crystal; symmetry; theory; width of hyperbolic range [eV]; mean interband ε2 from 800 to 2500 nm
Rh6NbTi5; Immm; r2SCAN; 0.00; 48
Ga4Au3NiCa2; P-4m2; r2SCAN; 0.00; 43
Pd4HfCa3; P4/mmm; r2SCAN; 0.00; 45
In4CuPtSr2; Amm2; r2SCAN; 0.00; 32
Ag2Rb2CsCl7; I4/mmm; r2SCAN+rVV10; 0.34; 6.4
Pt2NiFe; I4/mmm; r2SCAN; 0.00; 31
Cu2Ni3Sc4; C2/m; r2SCAN; 0.00; 33
NbZr4N4; I4/m; r2SCAN; 0.00; 44